1. Ti6Sc2As3P (Amm2): r2SCAN average distance from P to its 9 nearest neighbors 2.689 Å
2. YLa2SbP (Pmc21): r2SCAN average distance from P to its 9 nearest neighbors 3.197 Å